Compound, Space group, System, Method, Volume per atom [A^3/atom]
Mg4Sr2Ba2Si3Ge, "I4mm, No. 107", -, r2SCAN, 27
RhTeS2, "C2/m, No. 12", -, PET-OMAD-S (machine-learned potential), 21
Al4PAsSb2, Pmm2, -, r2SCAN, 25
NiSiO3, R-3, -2.25% uniaxial strain along [0001], PBEsol, 9
In2Ir, "Fm-3m, No. 225", -, N12, 21
PbCd5SSe5, "R3, No. 146", -, HSE06, 30
Zn3Mg2Se3S2, "Cm, No. 8", -, PBEsol, 22
In3Hg3As2PSe3, "Cm, No. 8", -, AM05, 29
Al2Ag2Se2TeS, "P1, No. 1", at a pressure of 6 GPa, PBEsol, 22
Cs2TeO4, I4/mmm, -, r2SCAN, 18
RbKO, F-43m, -, vdW-DF-cx, 23
Ba2ScO3F, P4/nmm, -1.6% uniaxial strain along [001], r2SCAN+SOC, 17
BSeCl, "Amm2, No. 38", uniaxially strained by -1% along [010], rVV10, 24
AlInScZr, "I4/mmm, No. 139", -, vdW-DF-cx, 20
AuRu2Sc3, "P4/mmm, No. 123", -, r2SCAN, 17
Al4NAs3, "Amm2, No. 38", -, PBEsol, 19